First-principles data

| Crystal | System | Functional | Remark | Result |
|---|---|---|---|---|
| O vacancy plus added NH near the interface between amorphous Al$_2$O$_3$ and the amorphous InGaZn$_4$O$_7$ beneath it | 0.2 Å into the a-Al$_2$O$_3$ from interface 1 | HSE | one site in one model; the passivant doesn't stay bonded at the defect | net spin moment (charge state -1) 1 μB; largest Hirshfeld spin of one atom, on N (charge state -1) 0.57 μB |
| Bi on Se's site in free-standing monolayer InSe | - | HSE | such sites, shapes and spins missed their lab check | net spin moment (charge -1) 0.0 μB; distance from the Bi atom to its nearest neighbour, In (charge -1) 2.85 Å; Bader charge of the Bi atom (charge -1) -0.24 e |
| trivalent silicon defect bonded to three Si atoms near the interface of Hf$_{0.5}$Zr$_{0.5}$O$_2$/SiO$_2$ on Si(001) | depth 0.6 Å in the Si, upper (001) face against SiO$_2$, interface 1 | HSE | one site in one model | net spin moment (charge state 0) 1 μB; length of the Si atom's shortest bond, to Si (charge state 0) 2.348 Å; intrinsic atomic orbital (IAO) charge of the Si atom (charge state 0) -0.04 e; largest Hirshfeld spin of one atom, on Si (charge state 0) 0.59 μB |
| an O vacancy near the interface of amorphous Al2O3 on amorphous InGaZnO4 | 4.2 Å into the amorphous Al2O3 from interface 2, at a site bonded to 3 Al | HSE | one site in one model | net spin moment (charge state 0) 0.00 μB; shortest distance across the vacancy, Al-Al (charge state 0) 2.69 Å |
| a C dangling bond (backed by three Si) with added H near the interface of SiO2 on the polar faces of 4H-SiC (model 3) | 0.9 Å into the 4H-SiC from interface 2, the C face, (000-1), of 4H-SiC against SiO2 | HSE | one site in one model | net spin moment (charge state 0) 0.00 μB |
| Se_Mo point defect in suspended monolayer 2H-MoSe$_2$ | - | HSE | such sites, shapes and spins missed their lab check | net spin moment (charge +1) 1 μB; net spin moment (charge -1) 1 μB |
| C on Se's site in free-standing monolayer GeSe (puckered) | - | HSE | such sites, shapes and spins missed their lab check | net spin moment (charge -2) 0.0 μB; distance from the C atom to its nearest neighbour, Ge (charge -2) 1.93 Å; Bader charge of the C atom (charge -2) -1.60 e |
| O vacancy with added N near the interface of monoclinic HfO2(001) on amorphous SiO2 | z = 0.2 Å into m-HfO$_2$, with z = 0 at interface 1 | HSE | one site in one model | net spin moment (charge state 0) 1 μB; length of the N atom's shortest bond, to Si (charge state 0) 1.725 Å; intrinsic atomic orbital (IAO) charge of the N atom (charge state 0) -0.74 e; largest Hirshfeld spin of one atom, on N (charge state 0) 0.75 μB |
| a Si vacancy near the interface of pseudomorphic Si0.75Ge0.25 on Si(001) | 2.0 Å into the Si from interface 1, at a site bonded to 4 Si | HSE | one site in one model | net spin moment (charge state 0) 0.00 μB; shortest distance across the vacancy, Si-Si (charge state 0) 2.87 Å |
| Sb substituting for Ga in free-standing monolayer GaTe | - | HSE | such sites, shapes and spins missed their lab check | net spin moment (charge -2) 0.0 μB; distance from the Sb atom to its nearest neighbour, Ga (charge -2) 2.60 Å; Bader charge of the Sb atom (charge -2) 0.01 e |
| threefold-coordinated Ge with two Si and one Ge neighbours and an unpaired dangling bond, near SiO$_2$ on relaxed Si$_{0.75}$Ge$_{0.25}$(001) | in the Si$_{0.75}$Ge$_{0.25}$, 1.4 Å away from interface 1 | HSE | one site in one model | net spin moment (charge state -1) 0.00 μB; length of the Ge atom's shortest bond, to Si (charge state -1) 2.396 Å; intrinsic atomic orbital (IAO) charge of the Ge atom (charge state -1) -0.24 e |
| O-vacancy defect near the interface between Al$_2$O$_3$ and GaN(0001) | a-Al$_2$O$_3$/GaN(0001) (Ga face) interface 1, site in the a-Al$_2$O$_3$ 1.1 Å from the interface, 2 Al + 1 Ga neighbours | HSE | one site in one model | net spin moment (charge state +1) 1 μB; shortest distance across the vacancy, Ga-Al (charge state +1) 3.42 Å; largest Hirshfeld spin of one atom, on Ga (charge state +1) 0.46 μB |